Computed values

reaction PtCl2(CO)2* + Si* → PtCl(CO)2* + SiCl* on Si-terminated PtSi(011) (axes b < a < c) precovered with 15.8 Si per nm², 1.58 nm² surface supercell; rev-vdW-DF2 (remark: the surface itself rearranges; the search may have missed a lower arrangement of the layer; a lower path, on which other bonds change too, may exist; the barrier may be too low, as DFT didn't follow the whole path; DFT didn't follow the whole path; further bonds break past the saddle); Pt-Cl distance in the transition state (breaking bond) 2.60 Å; Cl-Si distance in the transition state (forming bond) 2.29 Å; magnitude of the transition state's imaginary frequency (rigid slab) 92 cm-1; net Bader charge on the adsorbate in the transition state -1.94 e; zero-point correction to the forward barrier -0.04 eV